1. Al3 Sc1 in Pm$\bar{3}$m, L1_2 structure, uniaxial compression along [110], all other stress components relaxed: PBEsol (remark: past the first instability in r2SCAN) true stress in compression at 18% strain 76.3 GPa, true stress in compression at 20% strain 92.1 GPa, true stress in compression at 22% strain 109.6 GPa, true stress in compression at 24% strain 130.3 GPa, true stress in compression at 26% strain 154.4 GPa, true stress in compression at 28% strain 179.3 GPa
2. TiAl in P4/mmm, L10 structure, in compression along [110], other stresses relaxed: r²SCAN true stress in compression at 12% strain 29.7 GPa